* gaseous Fe(iPr-amd)3, iPr-amd: N,N'-diisopropylacetamidinato: ωB97M(2)//PBE0-D3(BJ) (remark: a ground state's spin is unsure) energy of the doublet relative to the sextet -45.3 kJ/mol, energy of the quartet relative to the sextet 24.0 kJ/mol